Computed values

With r²SCAN50, we obtain for SrCaMg4As2P2 (Cmmm) (remark: doubtful: it includes the strain energy of another functional's geometry) a SrMg₂AsP–CaMg₂AsP mixing energy (Cmmm endmembers as reference) of 1.376 meV per atom.